Crystal	Symmetry	System	Functional	Result	experiment
orthorhombic Bi1 Ga1 In1 P1	P222₁	-	DFT (LDA)	volume 27.3 Å³ per atom	-
monoclinic Co7 Ni1 Ti4	P2/m	-	DFT-PBEsol	volume 11.8 Å³ per atom	-
15R-ZnS	-	uniaxially strained by +2.4% along [112̄0]	HSE12s	calculated smallest direct gap 3.506 eV	unstrained ZnS (sphalerite, F-43m): band gap = 3.6 eV (at Γ)
orthorhombic Al2 S3 Se1 Sn2	Fmm2	-	MACE-MPA-0 (machine-learned potential)	shear modulus (Hill average) 18.27 GPa; Young's modulus (Hill average) 46.16 GPa; highest zone-centre vibration of the computed cell 448.1 cm⁻¹; energy of mixing from AlSnS2 and AlSnSe2 in the I4/mcm structure 1.508 meV/atom; Poisson's ratio (Hill average) 0.263; longitudinal speed of sound in a polycrystal 3.799 km/s	-